First-principles data

* Si6Ge5C [P1]: PBEsol (remark: doubtful: the cell and its end members may not have kept one structure) energy of mixing from SiGe and SiC in the Cmc21 structure 31.87 meV/atom